Calculations on Ru(Me-amd)2(CO)2 adsorbed on Ru(0001) precovered with 13.2 Al per nm² (1.59 nm² cell, Me-amd: N,N'-dimethylacetamidinate) with rev-vdW-DF2 (remark: the search may have missed a lower arrangement of the layer) yield a closest N(ads)–Al(surf) contact of 2.00 angstrom, a closest C(ads)–Al(surf) contact of 2.04 angstrom, a closest O(ads)–Al(surf) contact of 1.84 angstrom, a longest ruthenium-nitrogen bond length in the adsorbate of 2.41 angstrom, a longest carbon-nitrogen bond length in the adsorbate of 1.48 angstrom and a C–C bond distance in the adsorbate of 1.50 angstrom.
Calculations on the second transition state in the aqueous cleavage of the Si-O bond of SiF3-OAl(OH)3⁻ (a cluster model of a silicate of Al) by HF2⁻ (3 further explicit waters, etchant at 1 mol/L, associative path; at this point: Si-O forms and H transfer) with ωB97M-V/SMD//B3LYP-D4 (remark: continuum solvation is poor at so high a charge) yield a Wiberg bond index of the Si–O bond to the leaving group of 0.65, an IAO partial charge of the central Si of 2.02 e, an IAO partial charge of the leaving oxygen atom of -0.99 e and a Wiberg index of the developing Si···O bond of 0.08.
Calculations on NiGe (space group Pnma) (MnP-type phase, cell edges b < a < c, stretched along [001] with zero transverse and shear stresses) with GGA-PBEsol yield a σ_true (tension, ε = 10%) of 8.07 GPa, a σ_true (tension, ε = 10.6%) of 7.93 GPa, a σ_true (tension, ε = 11.2%) of 1.66 GPa and a σ_true (tension, ε = 12.5%) of 2.38 GPa.
With binary-encounter-Bethe (BEB) theory on G0W0 levels//ωB97X-D3(BJ), we obtain for gaseous AlMe2(NCO) (name: (isocyanato)dimethylaluminium) (remark: not checked against measurements) a total cross section for ionization by electron impact at 12 eV of 0.292 Å², a total cross section for ionization by electron impact at 15 eV of 1.51 Å², a total cross section for ionization by electron impact at 20 eV of 4.64 Å², a total cross section for ionization by electron impact at 30 eV of 9.21 Å², a total cross section for ionization by electron impact at 50 eV of 13.0 Å² and a total cross section for ionization by electron impact at 70 eV of 13.8 Å².
Calculations on substitutional C on the O site adjacent to substitutional Sn on the Hf site in monoclinic HfO₂ (O site type: 4 × Hf at mean 2.20 Å, spin polarization 1 μB at q = -1 and 0 μB at q = -2) with DD-r2SCAN (remark: one charge is never the lowest (negative U)) yield a generalized coordinate change ΔQ, charge states -1/-2 of 2.45 amu^½ Å and a maximum atomic displacement between charge states -1 and -2 of 0.10 angstrom.
With HISS, we obtain for Pt on Si's site next to Se on Si's site in diamond cubic Si (space group Fd-3m) (net spin 1 μB at charge +1 and 2 μB at charge 0) (remark: the spin is unsure; such barriers missed their lab check, and real ones can be far lower) a Marcus electron-capture barrier, q = +1 of 0.30 eV and an activation barrier for capture of a hole at charge 0, Marcus model of 0.90 eV.
Calculations on an In atom (bonded to 4 O and 1 H; to 5 O without the defect; 2.12 Å from the defect) at an O vacancy holding one H (charge +1; as H on metal; the missing O was bonded to 2 In and 1 Ga; nearest metals Ga at 1.7 Å, In at 2.2 Å, In at 2.3 Å, Ga at 3.0 Å and Zn at 3.1 Å) in a-InGaZnO₄ (low density, 4.75 g/cc) with LAK on r2SCAN geometries (remark: such values missed their lab check, which had only other elements; a learned potential made the glass) yield a ¹¹⁵In quadrupolar coupling constant C_Q of 228 MHz.
With r2SCAN+rVV10//rev-vdW-DF2, we obtain for AlH(CH3) adsorbed on Al-terminated θ-CuAl2(001) precovered with 3.8 (Cp) per nm² (1.83 nm² cell) (remark: the same calculation in rev-vdW-DF2 missed its lab check on clean surfaces; the surface itself rearranges; an adsorbed state may be short-lived; the search may have missed a lower arrangement of the layer; the clean surface's cell may differ in width) a shift in adsorption energy vs. the clean surface (positive if weaker) of 0.97 eV.
Calculations on La on Hf's site next to P on Si's site in HfSiO4 (space group I41/amd) (charge +1, spin 1/2, about C2v symmetry, nucleus: O with 1 Si at 1.62 Å, 1 Hf at 2.15 Å and 1 La at 2.43 Å, with the most spin, mean of 2 alike) with r2SCAN on HSE06 geometries (remark: not a gapped ground state in this method; in a test radical the isotropic part was over 25% off the all-electron value) yield a ¹⁷O A_iso of -12.8 MHz and a ¹⁷O anisotropic hfi parameter (A∥ − a)/2 of -17.6 MHz.
With harmonic transition-state theory on RPBE//rev-vdW-DF2, we obtain for the surface reaction COH_ads → OH_ads + C_ads at the Al/Ru-terminated (110) surface of RuAl a log10 of the forward rate coefficient in s⁻¹ at 200 °C of 2.5, a log10 of the forward rate coefficient in s⁻¹ at 300 °C of 4.3, a log10 of the forward rate coefficient in s⁻¹ at 400 °C of 5.5 and a log10 kb (s⁻¹ per site, unit coverages) at 300 °C of 1.9.
Calculations on the reaction N-Ta(NtBu)(NEt2)2* + H → N-Ta(NtBu)(NEt2)(NEtCHMe)* + H2 (hydrogen abstraction by a radical; following N-H* + Ta(NtBu)(NEt2)3 → N-Ta(NtBu)(NEt2)2* + HNEt2; the grafted Ta is bonded to one N of the surface) on θ-TaN(0001), with a full layer of NH in the places of the next N (surface cell area 0.89 nm²) with r2SCAN+rVV10 (remark: not checked against measurements; no saddle was found) yield an Ea (relative to the path's starting point) of 0.00 eV.
Calculations on an O atom (bonded to 2 In and 1 Ga; 3.05 Å from the defect) at an O vacancy (charge 0; the missing O was bonded to 3 In; nearest metals In at 1.7 Å, In at 2.1 Å, In at 2.5 Å, In at 3.1 Å and In at 3.1 Å) in a-In–Ga–Zn–O with cation ratio In:Ga:Zn = 4:1:1 with LAK on r2SCAN geometries (remark: such values missed their lab check; a learned potential made the glass; it may ionize in a larger cell) yield a ¹⁷O quadrupole coupling constant (C_Q) of 5.66 MHz.
Calculations on an As dangling bond (backed by two Ga and one In) with added OH near the interface of Al2O3 on In0.5Ga0.5As(110) (1.0 Å deep in In₀.₅Ga₀.₅As from interface 2, the bottom (110) face of In₀.₅Ga₀.₅As in contact with Al₂O₃) with HSE (remark: one site in one model; the passivant also bonds to other atoms) yield an integrated spin density in charge state -1 of 1 μB and a maximum on-site spin moment from Hirshfeld partitioning, on Ga, charge state -1 of 0.39 μB.
With PBEsol ΔSCF on r2SCAN+rVV10 geometries, we obtain for a Zn atom (in C2H5Zn; bonded to C, and to 2 O of the surface) of the adsorbed product of the step O-H* + ZnEt2 → O-ZnEt* + C2H6 on chlorinated α-Al₂O₃(0001), with 5.1 terminal Cl and 5.1 bridging OH per nm² (θ = 0.73 nm⁻²) (remark: its lab check passed, but had no case like this; its calibration, in a metal, may not carry over; the product may have lower forms) a binding energy Eb of the zinc 2p3/2 level with respect to the vacuum level of the surface without adsorbates (calibrated to one measured line) of 1028.66 eV.
Calculations on the step along [010] on the (100) surface of W (space group Im-3m) (unreconstructed, one layer high, from the vicinal (501) surface with terraces 7.9 Å wide, for the W atom with 8 neighbours within 3.28 Å) with GGA-PBEsol yield an outward displacement from the bulk position normal to the vicinal surface of -0.20 angstrom, a mean bond-length relaxation (d − d_bulk)/d_bulk of -2.9 % and an εd − EF (occupied states only) of -2.17 eV.
With rev-vdW-DF2, we obtain for Si/Ti-terminated Ti₅Si₃(0001) with one Si atom 5.1 Å below the surface replaced by Pt (remark: this method missed its lab check on pure metals) a formation energy of substitutional Pt on the Si site (referenced to the elemental solids) of 0.46 eV.
With LAK on r2SCAN geometries, we obtain for an In atom (neighbours O at 2.06, 2.09, 2.11, 2.20, 2.35 and 2.35 Å; nearest metal In at 2.99 Å; 2.77 Å from the defect) at interstitial H (charge +1; as a hydroxyl; nearest metals Zn at 2.4 Å, In at 2.8 Å, In at 2.8 Å, In at 2.9 Å and In at 3.2 Å) in amorphous In-Zn-O with In:Zn = 2:1 (remark: such values missed their lab check, which had only other elements; a learned potential made the glass) a ¹¹⁵In quadrupolar coupling constant C_Q of -232 MHz and a quadrupole asymmetry parameter η of 0.41.
Calculations on substitutional Fe on the C site in Si₂CN₄ (space group Aea2) with HSE (remark: this method missed its lab check on levels) yield a spectral width of the emission at T = 300 K (h⁺ capture, initial q = -1) of 0.66 eV.
Calculations on the splitting of surface-bound SiHN(CH₃)₂ into surface-bound SiN(CH₃)₂ and one hydrogen adatom on the molybdenum/silicon-terminated (110) face of tetragonal MoSi₂ with optB88-vdW//rev-vdW-DF2 (remark: not checked against measurements) yield a reaction energy with each species adsorbed separately of 0.07 eV.
Calculations on an O atom (bonded to 2 In and 1 Ga; 3.70 Å from the defect) at interstitial H (charge -1; as H on metal; nearest metals In at 1.8 Å, In at 1.9 Å, Zn at 2.7 Å, Zn at 3.0 Å and In at 3.2 Å) in a-In–Ga–Zn–O with cation ratio In:Ga:Zn = 2:1:1 with r²SCAN (remark: not checked against measurements; a learned potential made the glass; usually not the lowest form at this charge; without the cell's charged background, about 0.2 eV higher per unit of positive charge; with the core hole its sign may differ) yield an initial-state oxygen 1s core-electron binding energy minus its mean value in the film without defects of -0.22 eV and an initial-state O 1s core-level binding energy shift relative to the same atom in the defect-free structure of -0.30 eV.
Calculations on a Ga vacancy near the interface of SiO2 on the polar faces of GaN (6.0 Å into the GaN from interface 1, the Ga face, (0001), of GaN against SiO2, at a site bonded to 4 N) with HSE (remark: one site in one model; the defect moves or rebonds away from this site; this method missed its lab check) yield a Fermi-contact term A_iso for N-14, atom of highest spin density, q = +4 of 62.6 MHz.
With r2SCAN+rVV10, we obtain for the reaction N-H* + Ge(OMe)4 → N-Ge(OMe)3* + MeOH (first ligand exchange) on β-Si₃N₄(0001) (NH₂: 6.0/nm², NH: 6.0/nm²) (1.50 nm² surface cell) (remark: charges from the smooth valence density) a Bader atomic charge on the reacting N centre at the saddle point of -1.70 e, a Bader atomic charge on the reacting H centre at the saddle point of 0.56 e, a Bader atomic charge on the reacting Ge centre at the saddle point of 2.37 e and a Bader atomic charge on the reacting O centre at the saddle point of -1.21 e.
With PBEsol on HSE06 geometries, we obtain for substitutional Al on the La site adjacent to substitutional Zr on the La site in hexagonal La₂O₃ (charge 0, spin 1/2, about Cs symmetry, nucleus: Zr with 5 O at 2.05 to 2.34 Å and 1 Al at 3.12 Å, part of the defect and with the most spin) (remark: hardly checked against measurements for such a metal; this charge is never the stable one; the orbital term is left out, and may be large; the isotropic part lacks core polarization) a Zr-91 spin-dipolar hyperfine constant A_dip (A∥ = A_iso + 2A_dip) of -6.18 MHz.
With r2SCAN+rVV10, we obtain for the reaction Ge-Ge + NH3 → Ge-NH2 + H-Ge of one molecule with one Ge-Ge bond in GeSe (amorphous) (at one 2.47 Å bond picked as typical, with the attacked Ge bonded to 2 Se and 2 Ge, and the leaving Ge to 2 Se and 2 Ge at angles of 91°, 102° and 151° to the bond, before the molecule comes) (remark: a learned potential made the glass) a net atomic charge on the attacked Ge (Bader) of 0.53 e and an AIM charge on the departing germanium atom of 0.52 e.